LAK on r²SCAN geometries predicts that an O atom (bonded to 2 In and 2 Zn at 1.95 to 2.28 Å) in glassy InGaZnO4 (undefected host, quenched structure no. 2) (remark: such values missed their lab check; a learned potential made the glass) has a nuclear quadrupole coupling constant C_Q of ¹⁷O of -2.59 MHz.

DFT-r2SCAN predicts that an O atom (bonded to 1 Ga and 2 Zn; 2.40 Å from the defect) at interstitial H (charge +1; as a hydroxyl; nearest metals Ga at 2.4 Å, Zn at 2.6 Å, Zn at 2.8 Å, Ga at 2.8 Å and In at 3.0 Å) in a-In–Ga–Zn–O with cation ratio In:Ga:Zn = 1:1:2 (remark: not checked against measurements; a learned potential made the glass; without the cell's charged background, about 0.2 eV higher per unit of positive charge; with the core hole its sign may differ) has an initial-state oxygen 1s core-electron binding energy minus its mean value in the film without defects of -0.45 eV and an O 1s BE shift (initial state only, same atom, defective minus pristine) of 0.13 eV.

ωB97M-V//PBE0-D3(BJ) gives the gas-phase reaction SiH3(OMe) → SiH4 + HCHO (remark: not checked against measurements) a ΔH^‡(298 K), single step of 307.3 kJ/mol, a one-step Gibbs energy of the transition state relative to the reactants at 298 K and 1 bar of 310 kJ/mol, a one-step Gibbs energy of the transition state relative to the reactants at 500 K and 1 bar of 312 kJ/mol and a one-step Gibbs energy of the transition state relative to the reactants at 700 K and 1 bar of 314 kJ/mol.

PBE0-D3(BJ)/SMD//B3LYP-D4 with no outer waters predicts that CH4N2O binding to [Ga(H2O)6]³⁺ in water (giving [Ga(CH4N2O)(H2O)5]³⁺ + H2O) (ligand, in any protonation state: urea) (remark: the same calculation in ωB97M-V/SMD missed its lab check; the method's mean absolute error on like measurements is 8.8 log units) has a lg K for complex formation at 25 °C of 3.0.

LAK on r²SCAN geometries predicts that an H atom (neighbours Zn at 1.68 Å (which has 3 O), Zn at 1.72 Å (3 O); nearest O at 2.83 and 2.93 Å) at an O vacancy holding one H (charge -1; as H on metal; the missing O was bonded to 1 In and 2 Zn; nearest metals Zn at 1.9 Å, Zn at 1.9 Å, In at 2.5 Å, Zn at 3.0 Å and Ga at 3.1 Å) in a-In–Ga–Zn–O with cation ratio In:Ga:Zn = 1:1:4 (remark: such values missed their lab check, which had only other elements; a learned potential made the glass; metals trap two of the electrons, and in HSE06 such forms are almost never as stable as charge +1; includes a lasting rearrangement of the glass) has a ²H NMR quadrupolar coupling parameter C_Q of 0.049 MHz and an EFG asymmetry parameter η of 0.73.

ωB97M-V without VV10//ωB97X-D3(BJ) predicts that gaseous W(CO)4(PF3) (name: tetracarbonyl(trifluorophosphine)tungsten) has a permanent dipole moment (PDM) of 2.95 D.

DFT-r2SCAN predicts that P on Si's site next to interstitial H in β-Si3N4 in P63/m (charge -2, atom: P with 2 N at 1.79 to 1.81 Å and 1 Si at 2.23 Å, part of the defect) has a ground-state Bader charge of P of 0.61 e.

DD-PBE0 on HSE06 geometries predicts that substitutional Re in Si (charge +1, spin 1, about Td symmetry, nucleus: Re with 4 Si at 2.41 Å, part of the defect and with the most spin) has an atomic spin population (Voronoi partitioning) of 1.480 electrons.

DFT-r2SCAN gives a Si dangling bond (backed by two N and one O) near the interface of SiO2 on Si3N4 (0.7 Å into the amorphous Si3N4 from interface 2, Fermi level at the VBM of amorphous Si3N4, against H2 molecules) (remark: one site in one model; not checked against measurements) a defect formation energy at charge 0, measured from the H-passivated configuration of the site of 1.70 eV and a defect formation energy at charge -1, measured from the H-passivated configuration of the site of 3.42 eV.

ωB97M-V//ωB97X-D3(BJ) predicts that electron-impact ion-pair formation from gas-phase Ge(SiH3) giving Ge⁺ + SiH3⁻ (remark: not checked against measurements) has a thermodynamic energy threshold E_thr at 0 K of 8.57 eV.

r²SCAN+rVV10 gives O/Ru(0001) with 4.0 O atoms nm⁻² adsorbed on the originally clean surface (0.76 nm² supercell) a mean net atomic charge (Bader) before modification, surface Ru that gains 1 added O neighbours of -0.06 e, a mean Bader charge of surface Ru bonded to 1 added O, after modification of 0.25 e, a mean Ru–Ru back-bond length before modification, for back bonds that stay intact, surface Ru bonded to 1 of the added O of 2.656 Å and a mean interatomic distance along intact Ru–Ru back bonds in the modified surface, for surface Ru binding 1 added O of 2.672 Å.

r²SCAN+rVV10 gives a freestanding (110)-oriented tetragonal Hf0.5Zr0.5O2 (P42/nmc) thin film with a thickness of 6 cation layers (indexed on a 3.6 × 3.6 × 5.2 Å cell, Hf and Zr in alternate planes, with 1 × (3 O replaced by 2 N) on each face per 26 Å² cell) (remark: not checked against measurements; the film left that phase as it relaxed, and what it became depends on the search) a surface excess energy per unit area, averaged over the top and bottom surfaces and referenced to the crystal and free NH3 and H2O at 0 K of 4.920 J/m², a total energy referenced to the monoclinic (P21/c) bulk crystal and isolated NH3 and H2O at T = 0 K of 1437.2 meV per cation, a net energy cost per swap of 3 O in the bare film for 2 N, supplied by NH3 with loss of H2O (negative if downhill) of 4.465 eV and an absolute value of the vacuum-level discontinuity across the film of 0.04 eV.